Calculated properties

| crystal | system | method | remark | reaction enthalpy at 298 K [eV] |
|---|---|---|---|---|
| reaction 3 MoO2I2(g) + 4 CO(g) → Mo(s) + 2 MoOI3(g) + 4 CO2(g) | - | ωB97M(2) with measured sublimation enthalpies | the same calculation in ωB97M-V missed its lab check | -2.23 |
| reaction Ru(tmm)(CO)3(g) + 4 (CH3)2NNH2(g) → Ru(s) + 4 CH3NCH2(g) + 4 HCN(g) + 3 CO(g) + 7 H2(g) | tmm: trimethylenemethane | ωB97M-V with measured sublimation enthalpies | this method missed its lab check | 6.27 |